DFT-r2SCAN predicts that TlCd2O5B (space group No. 55) has a calculated energy gap of 0.93 eV.

DFT-r2SCAN predicts that the (101) face of Zr3O3N2 (space group No. 15) has an E_surf of 1.06 J m⁻².

DFT-HSE06 gives Sr27O26 (space group No. 225) a bandgap calculated with spin–orbit coupling (SOC) of 1.13 eV, a mass per unit volume of 4.95 g/cm³ and a decomposition energy ΔE_d (compound minus competing phases) of 18 meV per atom.

DFT-r2SCAN gives the (21-31) face of Al3VZr2 (space group No. 166) an electron work function of 3.81 eV.

DFT-r2SCAN predicts that AcPd3Be2 (space group P6/mmm) has a bulk elastic modulus of 124 GPa.

DFT-r2SCAN predicts that the (11-1) face of Cu2LiSbO4 (space group No. 15) has an E_surf of 0.61 J m⁻².

DFT-r2SCAN predicts that OsGe (space group No. 198) has a mass per unit volume of 14.79 g/cm³, a decomposition energy ΔE_d (compound minus competing phases) of 172 meV per atom and a cohesive energy of the solid of 5.83 eV atom⁻¹.

DFT-r2SCAN predicts that the (011) face of Pd3NiSi4 (space group No. 11) (spin-unpolarized) has an E_surf of 1.42 J m⁻².

a learned potential, on slabs that it relaxed and DFT didn't predicts that RbKPdTeO5 (space group Pmmn) has a Wulff-averaged surface energy from slabs optimized by a machine learning interatomic potential without DFT relaxation of 0.68 J m⁻², a Wulff area fraction of the main facet family from slabs relaxed with a machine-learning potential but not with DFT of 41 %, a flatness of the equilibrium crystal shape from slabs relaxed with a machine-learning potential rather than DFT of 1.33, an equilibrium morphology elongation (slabs optimised with an ML potential, not with DFT) of 1.95 and an ECS sphericity from MLFF-relaxed slabs without DFT relaxation of 0.83.

DFT-r2SCAN predicts that SnPt2K (space group No. 194) has a cell volume per atom of 27.0 A^3/atom.

DFT-HSE06 predicts that ordered CaMg1.5Zn0.5AsP (space group No. 6) has a calculated smallest direct band-gap energy E_g,dir of 1.78 eV.

DFT-r2SCAN gives InAs (space group No. 55) a magnetization M of 0.00 μB/atom.

r²SCAN+rVV10 gives CrBi16GdGe14Te48 (space group No. 157) (remark: the magnetic order is undecided) a magnetization M of 0.12 μB/atom.

DFT-r2SCAN gives the (211) face of AcAsS (space group No. 62) an E_surf of 0.66 J m⁻².

RPBE gives the (110) face of AuPdSc2 (space group No. 225) an energy of hydrogen adsorption with the revised Perdew–Burke–Ernzerhof (RPBE) functional of -0.55 eV, a ΔE_ads(CO) at the RPBE level of -1.28 eV and a H adsorption energy minus CO adsorption energy (RPBE) of 0.73 eV.

DFT-r2SCAN gives PdAg4Au7 (space group P2/m) a magnetization M of 0.00 μB/atom.